Computed values

Crystal  Case  Method  Remark  Result
Ru(0001) (clean surface)  reaction [C6H6N]* + Si(OH)(OtBu)3 → OH* + [C6H6N]Si(OtBu)3* (Si(OH)(OtBu)3 = tris(tert-butoxy)(hydroxy)silane) at a full inhibitor layer of aniline (bound by aniline → C6H6N* + ½ H2; 1.9 per nm²), 1.57 nm² cell  r2SCAN+rVV10  an unconfirmed saddle  reacting Si-N distance at the transition state 1.82 Å; reacting Si-O distance at the transition state 2.31 Å; reacting O-Ru distance at the transition state 2.11 Å
amorphous SiO2 surface with an OH density of 4.1 nm⁻²  reaction O-[C3H9Si]* + Co(iPr-amd)2 → O-Co(iPr-amd)* + [C3H9Si]iPr-amd (Co(iPr-amd)2 = bis(N,N'-diisopropylacetamidinato)cobalt) at a full inhibitor layer of (dimethylamino)trimethylsilane (bound by SiMe3(NMe2) + H* → SiC3H9* + C2H7N; 2.8 per nm²), less one molecule per cell,, 1.45 nm² cell  r2SCAN+rVV10  an unconfirmed saddle; one patch of a glass that a learned potential made; the slab has a lower form  reacting Si-N distance at the transition state 2.07 Å; reacting Co-O distance at the transition state 2.19 Å; reacting Si-O distance at the transition state 1.95 Å; shorter forming-or-breaking Co-N distance at the TS 2.08 Å; longer of the two reacting Co-N distances at the TS 2.14 Å